{"formula": "C", "sg": "Fd-3m", "case": "Ni on C's site, charge -1, spin 3/2, about Td symmetry, nucleus: Ni with 4 C at 1.77 Å, part of the defect and with the most spin", "xc": "HSE06", "remark": "transition-metal guests' couplings missed their lab check; much of the isotropic part may be the PAW potential's error; the orbital term is left out, and may be large", "principal component of A(⁶¹Ni) with the smallest absolute value [MHz]": 33.3, "⁶¹Ni principal hyperfine coupling constant of intermediate magnitude [MHz]": 33.3, "⁶¹Ni A-tensor principal value of greatest magnitude [MHz]": 33.3, "core spin-polarization part of the ⁶¹Ni Fermi contact interaction [MHz]": 31.7}